Q: What does PBEsol ΔSCF on r²SCAN+rVV10 geometries give for an O atom (bonded to C) of intact adsorbed tricarbonyl(1,3-cyclohexadiene)ruthenium on Mo(110)-(2×1) with 0.5 ML of O in threefold hollow sites (coverage = 0.89/nm2) (remark: its lab check passed, but had no case like this; at best metastable, as a reacted form is lower)?
A: The oxygen 1s electron binding energy below the Fermi level after calibration against a single experimental peak is 532.96 eV.

Task: estimate the HSE06 ΔSCF on r²SCAN+rVV10 geometries result for a surface O atom (bonded to 3 Hf, and to Hf of the adsorbate; 1.3 Å below the adsorbate-free surface's top heavy atom) beside the adsorbed product of the step O-H* + HfCp(NMe2)3 → O-Hf(NMe2)3* + CpH on surface-hydroxylated m-HfO2(-111) (2.3 OH_t and 2.3 OH_br per nm²) (coverage = 0.76/nm2) (remark: its lab check passed, but had no case like this; the product may have lower forms).
Answer: binding energy Eb of the oxygen 1s level with respect to the vacuum level of the surface without adsorbates (calibrated to one measured line) 535.15 eV and O 1s chemical shift referenced to the substrate's own O 1s line -0.05 eV

Task: estimate the r²SCAN ΔSCF on r²SCAN+rVV10 geometries result for an O atom (in C3H6O; bonded to C, and to Si of the surface) of reacted acetone (turned into C4H9O (with CH3 from the slab, on Si)) on α-cristobalite SiO2(101) with 2.4 OSiMe3 and 2.4 OH per nm² (coverage 0.61 per nm²) (remark: its lab check passed, but had no case like this; one of several forms of this termination; other products may be lower).
Answer: binding energy Eb of the oxygen 1s level with respect to the vacuum level of the surface without adsorbates (calibrated to one measured line) 536.27 eV, O 1s chemical shift referenced to the substrate's own O 1s line -0.99 eV, ΔBE_initial(O 1s) vs. substrate peak -0.76 eV and final-state (screening) contribution to the O 1s binding energy shift from the substrate line -0.23 eV

Q: What does HSE06 ΔSCF on r²SCAN+rVV10 geometries give for an O atom (bonded to C, and to Zr of the surface; O-C 1.17 Å, O-surface Zr 2.44 Å; one of 2 alike) of intact adsorbed Mo(CO)6 on clean monoclinic ZrO2(-111) slab (coverage = 0.75/nm2) (remark: its lab check passed, but had no case like this)?
A: The binding energy Eb of the oxygen 1s level with respect to the vacuum level of the surface without adsorbates (calibrated to one measured line) is 537.96 eV and the O 1s chemical shift referenced to the substrate's own O 1s line is 2.78 eV.

Task: estimate the RPBE ΔSCF on r²SCAN+rVV10 geometries result for an O atom (bonded to N) of intact adsorbed NO on clean (110)-oriented RuAl surface (coverage = 1.00/nm2) (remark: its lab check passed, but had no case like this; at best metastable, as a reacted form is lower).
Answer: oxygen 1s electron binding energy below the Fermi level after calibration against a single experimental peak 532.24 eV

Task: estimate the PBEsol ΔSCF on r²SCAN+rVV10 geometries result for an O atom (in C2H7OSi; bonded to H and Si, and to Al of the surface) of reacted SiMe3(OH) (split into C2H7OSi (on Al and O) and CH3 (on Al)) on bare α-Al2O3(0001) (coverage 0.73 per nm²) (remark: its lab check passed, but had no case like this; other products may be lower).
Answer: binding energy Eb of the oxygen 1s level with respect to the vacuum level of the surface without adsorbates (calibrated to one measured line) 539.16 eV and O 1s chemical shift referenced to the substrate's own O 1s line 3.70 eV

Task: estimate the PBEsol ΔSCF on r²SCAN+rVV10 geometries result for an O atom (bonded to N) of intact adsorbed N2O on Ru(0001)-p(2×2)-O (θ = 1/4, hcp sites) (coverage = 0.99/nm2) (remark: at best metastable, as a reacted form is lower).
Answer: oxygen 1s electron binding energy below the Fermi level after calibration against a single experimental peak 533.38 eV

Task: estimate the r²SCAN ΔSCF on r²SCAN+rVV10 geometries result for a surface O atom (bonded to H and Zn, and to Al of the adsorbate; donating an H bond to O; 1.3 Å below the adsorbate-free surface's top heavy atom) beside reacted AlMe3 (split into C2H6Al (on O) and CH3 (on Ga)) on amorphous InGaZnO4 with 6.9 OH per nm² (coverage 0.86 per nm²) (remark: its lab check passed, but had no case like this; one small patch, and a learned potential made the glass; the surface is metastable, as it has a lower form; other products may be lower).
Answer: binding energy Eb of the oxygen 1s level with respect to the vacuum level of the surface without adsorbates (calibrated to one measured line) 535.83 eV, O 1s chemical shift referenced to the substrate's own O 1s line 1.28 eV, ΔBE_initial(O 1s) vs. substrate peak -0.02 eV and final-state (screening) contribution to the O 1s binding energy shift from the substrate line 1.30 eV

Task: estimate the PBEsol ΔSCF on r²SCAN+rVV10 geometries result for a surface O atom (bonded to Ir, and to P of the adsorbate; 0.9 Å above the adsorbate-free surface's top heavy atom) beside reacted PCl3 (split into Cl2P (on Ir and O) and Cl (on Ir)) on p(2×2)-O/Ir(111) (0.25 ML, fcc hollow) (coverage = 0.98/nm2) (remark: its lab check passed, but had no case like this; other products may be lower).
Answer: oxygen 1s electron binding energy below the Fermi level after calibration against a single experimental peak 530.48 eV

Task: estimate the PBEsol ΔSCF on r²SCAN geometries result for an O atom (bonded to 3 Al at 1.77 to 1.87 Å; 4.7 Å into the amorphous Al2O3 from the electrode's outer plane) in a stack of amorphous Al2O3 between Mo(110) electrodes with 6.2 more O per nm² (remark: atoms' shifts narrowly missed their lab check; one small model of the interface; the stack has a lower, rebuilt form; the oxide's binding energies are probably too high).
Answer: O 1s CEBE (zero at EF, scale calibrated to one measured line) 532.01 eV

Task: estimate the PBEsol ΔSCF on r²SCAN+rVV10 geometries result for an O atom (in C6O6W; bonded to C; 5.8 Å above the adsorbate-free surface's top heavy atom) of reacted W(CO)6 (turned into C6H2NO6W (with NH2 from the slab, on Si)) on NH2- and NH-covered beta-phase Si3N4(0001) (6.0 and 6.0 per nm², respectively) (coverage = 0.67/nm2) (remark: its lab check passed, but had no case like this; other products may be lower).
Answer: binding energy Eb of the oxygen 1s level with respect to the vacuum level of the surface without adsorbates (calibrated to one measured line) 536.72 eV

Q: What does r²SCAN ΔSCF on r²SCAN+rVV10 geometries give for an O atom (in C5O5W; bonded to C, and to W of the surface) of the adsorbed product of the step W(CO)6 → W(CO)5* + CO* on bare W(110) (coverage 0.88 per nm²) (remark: its lab check passed, but had no case like this; the product may have lower forms)?
A: The oxygen 1s electron binding energy below the Fermi level after calibration against a single experimental peak is 530.76 eV.

Task: estimate the PBEsol ΔSCF on r²SCAN+rVV10 geometries result for an O atom (in OH; bonded to H, and to 3 Ta of the surface) of reacted acetic acid (split into C2H3O (on Ta) and OH (on Ta)) on clean (110) surface of tantalum (coverage = 0.81/nm2) (remark: other products may be lower).
Answer: oxygen 1s electron binding energy below the Fermi level after calibration against a single experimental peak 532.83 eV

Task: estimate the r²SCAN ΔSCF result for an O atom (bonded to 3 Hf at 2.13 to 2.18 Å and 1 La at 3.04 Å; bonded to the added La; 4.8 Å into the amorphous HfO2 from the electrode's outer plane) at La on Hf's site (2.9 Å into the amorphous HfO2 from the electrode's outer plane) in a stack of a-HfO2 between two TiN(001) contacts (5.2 extra O/nm²) (remark: atoms' shifts narrowly missed their lab check; one small model of the interface; the stack has a lower, rebuilt form; includes a wider rearrangement of the stack; atoms move off their sites; the oxide's binding energies are probably too high).
Answer: O 1s CEBE (zero at EF, scale calibrated to one measured line) 530.24 eV

Q: What does HSE06 ΔSCF on r²SCAN+rVV10 geometries give for a surface O atom (bonded to H and Ga; accepting an H bond from N; level with the surface's top heavy atom; one of 6 alike) of GaN(10-10) with one OH on each surface Ga atom and one H on each surface N atom (remark: its lab check passed, but had no case like this)?
A: The O 1s ionization potential (IP, relative to vacuum, aligned to one experimental line) is 536.28 eV.

Q: What does HSE06 ΔSCF on r²SCAN+rVV10 geometries give for an O atom (in C2HF3O2; bonded to C, and to Si of the surface) of reacted CF3COOH (inserted into a surface Si-Si bond) on Si(100)(2×1) with 0.5 ML OH and 0.5 ML H paired on each dimer, with OH confined to one side of the row (coverage = 0.85/nm2) (remark: other products may be lower)?
A: The binding energy Eb of the oxygen 1s level with respect to the vacuum level of the surface without adsorbates (calibrated to one measured line) is 536.56 eV.

Task: estimate the PBEsol ΔSCF on r²SCAN+rVV10 geometries result for a surface O atom (bonded to H and Zn; accepting an H bond from O; 0.6 Å above the adsorbate-free surface's top heavy atom) beside intact adsorbed acetic acid on hydroxylated wurtzite ZnO(0001) surface with 5.6 OH per nm² in bridge sites (coverage = 0.92/nm2) (remark: the slab has an unscreened polarization field; the slab's own field lowers the top's lines by roughly 0.2 eV against the substrate's; at best metastable, as a reacted form is lower; a bond of the surface opens).
Answer: binding energy Eb of the oxygen 1s level with respect to the vacuum level of the surface without adsorbates (calibrated to one measured line) 534.34 eV and O 1s chemical shift referenced to the substrate's own O 1s line 0.81 eV

Task: estimate the RPBE ΔSCF on r²SCAN+rVV10 geometries result for an O atom (bonded to H and C, and to Si of the surface) of intact adsorbed MeOH on clean NiSi(010) (Pnma setting, b the shortest axis) (coverage = 0.89/nm2) (remark: its lab check passed, but had no case like this; the thin slab distorts; the surface is metastable, as it has a lower form).
Answer: oxygen 1s electron binding energy below the Fermi level after calibration against a single experimental peak 534.02 eV

Task: estimate the PBEsol ΔSCF on r²SCAN+rVV10 geometries result for an O atom (bonded to C and Ti; one of 3 alike) of gaseous trimethoxo(pentamethylcyclopentadienyl)titanium (Ti(C5Me5)(OMe)3) (molecule in isolation).
Answer: O 1s ionization potential (IP, relative to vacuum, aligned to one experimental line) 536.34 eV and shift in O 1s core ionisation energy relative to oxygen attached to 2 H in H2O gas -3.56 eV

Q: What does r²SCAN ΔSCF give for an O atom (bonded to 2 Hf at 1.99 to 2.10 Å and 1 Zr at 2.13 Å; 3.6 Å into the orthorhombic Hf0.5Zr0.5O2 from the electrode's outer plane that the polarization points away from) in a stack of orthorhombic Hf0.5Zr0.5O2 slab between the (111) surfaces of two TiN electrodes (remark: atoms' shifts narrowly missed their lab check; one small model of the interface; the stack's own moments are left out; the oxide's binding energies are probably too high)?
A: The O 1s CEBE (zero at EF, scale calibrated to one measured line) is 531.51 eV.